{"compound": "Hg3Zn3SeTe5", "space_group": "Pm", "system": "neutral Hg-on-Zn antisite (site 2 of 3), 24-atom cell", "method": "vdW-DF2", "computed gap between filled and empty levels [eV]": 0.000}
{"compound": "NaSrAs", "space_group": "F-43m", "system": "(110) surface, film thickness 7.6 Å", "method": "HSE06", "ionization energy [eV]": 3.89}